initially bare Al(110), after adsorbing 6.7 Cl per nm², reaction HCl(g) → Cl(surface) + 1/2 H2(g), 0.90 nm² cell; r²SCAN+rVV10 (remark: this method missed its lab check); cumulative average reaction energy up to this coverage, starting from zero: -1.53 eV
Cl adsorbed on clean Si(100)-p(2×2) with tilted dimers, 10.2 atoms/nm², reaction HCl(g) → Cl(surface) + 1/2 H2(g), surface area of 1.18 nm² per cell; rev-vdW-DF2//r²SCAN+rVV10 (remark: r2SCAN+rVV10 missed its lab check on metals; a rebuilt layer, which a real surface needn't reach); cumulative average reaction energy up to this coverage, starting from zero: -1.32 eV